First-principles data

[r²SCAN + spin-orbit coupling] Zr2Co2Ag in P4/mbm: magnetocrystalline anisotropy constant = -0.10 MJ/m³, magneto-crystalline anisotropy energy E_MCA = -0.027 meV per magnetic atom
[DD-RSH-CAM] Cu2MgSiTe3S in Cm, Te vacancy, Wyckoff position 2a (0.63, 0, 0.2) (remark: further charges may be stable): E(+/2+) - E_VBM = 0.31 eV, E_CBM - E(+/2+) = 1.66 eV, E(0/+) - E_VBM = 0.41 eV, donor ionization energy (0/+) = 1.56 eV
[r²SCAN+rVV10 with HSE06 band edges] rhombohedral GeSb2Te4(0001) on top of rock-salt KF(100) (remark: this method missed its lab check): CBO (GeSb2Te4 relative to KF) = -4.78 eV
[r²SCAN + spin-orbit coupling] MnScInTe3 in P21/m: m_orb(Mn) for M ∥ [2 0 −1] = 0.043 μ_B, m_orb(Sc) for M ∥ [2 0 −1] = 0.002 μ_B, orbital moment μL of Mn for b-axis magnetisation = 0.038 μ_B, orbital moment μL of Sc for b-axis magnetisation = 0.002 μ_B
[r2SCAN] berthierite (FeSb2S4) in Pnma: Cv(50 K) = 53.2 J/(mol K), Cv(100 K) = 106.4 J/(mol K), Cv(200 K) = 149.8 J/(mol K), Cv(298 K) = 162.4 J/(mol K), Cv(600 K) = 171.5 J/(mol K), Cv(1000 K) = 173.6 J/(mol K)
[r²SCAN + spin-orbit coupling] FeTi4S8 in C2/m: magnetocrystalline anisotropy constant = 0.18 MJ/m³, magneto-crystalline anisotropy energy E_MCA = 0.26 meV per magnetic atom
[r²SCAN + spin-orbit coupling] NbMnNi2 in P4/mmm: magnetocrystalline anisotropy constant = -0.38 MJ/m³, magneto-crystalline anisotropy energy E_MCA = -0.12 meV per magnetic atom
[r²SCAN + spin-orbit coupling] Ni2Rh3Ir in P4/mmm: magnetocrystalline anisotropy constant = 0.76 MJ/m³, magneto-crystalline anisotropy energy E_MCA = 0.12 meV per magnetic atom
[r2SCAN] NdOs4P12 in Im-3: EFG tensor eigenvalue Vzz for Os = 19.7 ×10²¹ V/m², EFG asymmetry parameter η at the Os site = 0.00, abs(CQ) for Os = 410 MHz, max. NQR freq. (Os) = 205 MHz
[r2SCAN] BaIr2P2 in I4/mmm: abs(CQ) for Ir = 60.7 MHz, max. NQR freq. (Ir) = 30.4 MHz
[r2SCAN] Y2WIr3 in P63/mmc: abs(CQ) for Ir = 277 MHz, max. NQR freq. (Ir) = 147 MHz
[HSE06 + spin-orbit coupling] Bi2Sb2Te3Se3 in R3m, hole-type charge carriers: maximum S²σ/τ at 300 K = 8.0 ×10¹⁰ W/(m K² s), maximum S²σ/τ at 600 K = 18 ×10¹⁰ W/(m K² s), maximum S²σ/τ at 900 K = 26 ×10¹⁰ W/(m K² s)